Simulation summary

MVS run on Ca2PtAu [Amm2], (010) slab, 5.8 Å slab finished: density of states within about 0.2 eV of the Fermi level = 0.367 states/eV per atom
r²SCAN+SOC run on Sn2HgS3 [I4/mmm], (001) surface, 17.7 Å film finished: density of states within about 0.2 eV of the Fermi level = 0.112 states/eV per atom
LDA run on In4Bi [C2/m], (001) slab, 5.5 Å slab (remark: doubtful) finished: density of states within about 0.2 eV of the Fermi level = 0.417 states/eV per atom
PBEsol run on tetratantalum hafnium pentacarbide (HfTa4C5) [I4/m] finished: density of states within about 0.2 eV of the Fermi level = 0.287 states/eV per atom
mBEEF run on ScMnSi [P4/nmm], (001) surface, 13.3 Å film finished: density of states within about 0.2 eV of the Fermi level = 0.377 states/eV per atom, spin polarisation near the Fermi level = -33.46 %, largest spin moment on one atom = 2.300 μB
r²SCAN run on Hf5Ru4Zn [P4/mmm], (101) slab, 12.6 Å slab (remark: doubtful) finished: density of states within about 0.2 eV of the Fermi level = 0.480 states/eV per atom
optPBE-vdW run on tin ditelluride (SnTe2) [P-3m1], (10-10) slab, 11.1 Å slab finished: density of states within about 0.2 eV of the Fermi level = 0.727 states/eV per atom
LDA run on vanadium trichloride (VCl3) [P-31m], two-dimensional (2D) nanosheet, 2L finished: density of states within about 0.2 eV of the Fermi level = 1.059 states/eV per atom, spin polarisation near the Fermi level = 100 %, largest spin moment on one atom = 1.822 μB
r²SCAN run on Pd5Au2Sb [I4/mmm], (100) slab, 4.1 Å slab (remark: doubtful) finished: density of states within about 0.2 eV of the Fermi level = 0.523 states/eV per atom
r²SCAN run on Ni3Fe [P4/mmm], (110) slab, 5.2 Å slab finished: density of states within about 0.2 eV of the Fermi level = 0.984 states/eV per atom, spin polarisation near the Fermi level = -68.18 %, largest spin moment on one atom = 3.302 μB
HSE06 run on ordered CrTa0.5Nb0.5C2 [R-3m], (11-20) slab, 6.1 Å slab finished: density of states within about 0.2 eV of the Fermi level = 0.243 states/eV per atom, spin polarisation near the Fermi level = 73.44 %, largest spin moment on one atom = 2.801 μB
HSE06 run on HfCoSi3 [Cmmm], (100) surface, 7.6 Å film finished: density of states within about 0.2 eV of the Fermi level = 0.436 states/eV per atom
HSE06 run on YScAuAg [P4mm], (110) slab, 9.7 Å slab finished: density of states within about 0.2 eV of the Fermi level = 0.718 states/eV per atom
HISS run on Ti4Mo [P21/m], (100) slab, 8.9 Å slab finished: density of states within about 0.2 eV of the Fermi level = 0.733 states/eV per atom
OFR2 run on platinum (Pt) [I4/mmm], (110) slab, 11.9 Å slab finished: density of states within about 0.2 eV of the Fermi level = 1.197 states/eV per atom
WC run on Fe2Pd8Au, (001)-oriented film, ≈12-Å-thick layer, indices in the ordered crystal's lattice basis finished: density of states within about 0.2 eV of the Fermi level = 0.717 states/eV per atom, spin polarisation near the Fermi level = -46.47 %, largest spin moment on one atom = 3.516 μB